Calculations on monoclinic Rb2KUTe4 [No. 10] with r2SCAN+rVV10 yield a volume of 40.4 Å³ per atom.

Calculations on Pb2SCl2 [P-3m1] with r2SCAN+rVV10 yield a volume of 28.6 Å³ per atom.

Calculations on tetragonal VRuAg2 [No. 129] with r²SCAN yield a volume of 15.4 Å³ per atom.

With r2SCAN+rVV10, we obtain for monoclinic AgBiAuTe3 [No. 11] a volume of 28.6 Å³ per atom.